Task: estimate the HISS result for Cr10WRe (P-1).
Answer: mean atomic volume 11.8 Å3/atom

Q: What does r2SCAN meta-GGA give for Mo3WSe8 (P-6m2) (-3% biaxial strain in the (0001) plane)?
A: The reciprocal of the direction-averaged inverse hole effective mass is 0.720 m_e.

Q: What does rev-vdW-DF2 give for cyclohexasulfur (S) (+2.25% biaxial strain in the (0001) plane)?
A: The reciprocal of the direction-averaged inverse hole effective mass is 2.216 m_e, the strain energy is 1.811 meV atom⁻¹ and the direction-averaged in-plane stress σip (positive for tension) is 0.762 GPa.

Q: What does r²SCAN+D3(BJ) give for C5N4 (R3c) (+3% biaxial strain in the (11-20) plane) (remark: doubtful: two programs disagree under rev-vdW-DF2)?
A: The reciprocal of the direction-averaged inverse hole effective mass is 2.939 m_e.

Q: What does DFT (PBEsol) give for Ni3Pt2Mn2 (Cmmm)?
A: The ΔEf is -0.01 eV/atom.

Task: estimate the r2SCAN meta-GGA result for BiLaSrBaO6 (Cm) (remark: doubtful).
Answer: reciprocal of the direction-averaged inverse hole effective mass 1.259 m_e

Q: What does r2SCAN meta-GGA give for Y5CsS8 (C2/m)?
A: The cell parameter a is 20.40 angstrom, the unit-cell edge length b is 4.000 angstrom, the c-axis lattice parameter is 9.721 angstrom, the crystallographic density Dx is 3.601 g/cm3, the mean NN distance is 2.756 angstrom and the angle between the a and c axes of the conventional cell is 104.1 degrees.

Task: estimate the optB88-vdW result for Ba2TeSeS2 (Pm) (remark: doubtful: it includes the strain energy of another functional's geometry).
Answer: ΔEf -1.62 eV/atom

Q: What does r²SCAN+D3(BJ) give for Sn2S3Se (P3m1) (+2% biaxial strain in the (0001) plane)?
A: The strain energy is 8.439 meV atom⁻¹ and the direction-averaged in-plane stress σip (positive for tension) is 2.821 GPa.

Q: What does rVV10 give for C4H3IN2 (Pnma)?
A: The crystallographic density Dx is 2.630 g/cm3, the mean NN distance is 1.278 angstrom, the cell parameter a is 13.38 angstrom, the unit-cell edge length b is 6.367 angstrom, the c-axis lattice parameter is 6.106 angstrom and the mean first-shell distance ⟨R⟩ for the I site is 2.138 angstrom.

Task: estimate the DFT (PBEsol) result for VTiMnSe4 (Cm) (spins up-up-down-down).
Answer: mean NN distance 2.492 angstrom

Task: estimate the r²SCAN+D3(BJ)-ATM result for Pt2CuAl (P4/mmm).
Answer: near-Fermi-level density of states (DOS, window half-width ≈ 0.2 eV) 0.182 states/eV per atom and average band velocity magnitude at EF 6.502 10⁵ m/s

Task: estimate the DFT (PBEsol) result for Ni9CrSc2 (P4/mmm) (+0.5% uniaxial strain along [001]).
Answer: mean atomic volume 11.6 Å3/atom

Q: What does optB88-vdW give for Cu7Pt5 (Cmmm) (remark: doubtful: it includes the strain energy of another functional's geometry)?
A: The ΔEf is -0.07 eV/atom.

Task: estimate the DFT (PBEsol) result for Pb2AuPt (P-3m1).
Answer: ΔEf -0.14 eV/atom

Q: What does DFT (PBEsol) give for Ca3Sc2HfO9 (P-3m1)?
A: The ΔEf is -2.96 eV/atom.

Task: estimate the DFT (PBEsol) result for MnK2Br4 (I4/mmm) (remark: not the ground state; without LO-TO splitting).
Answer: highest phonon wavenumber at q = 0 (without LO–TO splitting) 168 cm⁻¹

Q: What does r2SCAN meta-GGA give for Li2CuSbS4 (Pc)?
A: The reciprocal of the direction-averaged inverse hole effective mass is 0.999 m_e.

Q: What does DFT (PBEsol) give for Al7Pd2Y3 (R-3m) (+1% uniaxial strain along [0001])?
A: The near-Fermi-level density of states (DOS, window half-width ≈ 0.4 eV) is 0.488 states/eV per atom, the strain energy is 0.844 meV atom⁻¹ and the tension-positive uniaxial stress is 1.636 GPa.

Q: What does DFT-LDA give for PbZnNaSb (F-43m)?
A: The theoretical bandgap is 0.00 eV.

Task: estimate the LAK result for ScRbS2 (P63/mmc) (remark: doubtful: it includes the strain energy of another functional's geometry).
Answer: ΔEf -2.03 eV/atom

Task: estimate the SevenNet-l3i5 (machine-learned potential) result for Al6Co6Ti (Immm).
Answer: mean atomic volume 12.8 Å3/atom

Task: estimate the DFT (PBEsol) result for VCrP (P-62m).
Answer: near-Fermi-level density of states (DOS, window half-width ≈ 0.2 eV) 0.925 states/eV per atom

Q: What does SevenNet-0 (machine-learned potential) give for AlZn7Ba2 (P-4m2)?
A: The ΔEf is -0.24 eV/atom.